r²SCAN gives VMoC (vanadium molybdenum carbide) [P31m] a density of states within about 0.2 eV of the Fermi level of 0.562 states/eV per atom. HSE06 predicts that Cd3GeN [Pm-3m] has a density of states within about 0.2 eV of the Fermi level of 0.386 states/eV per atom.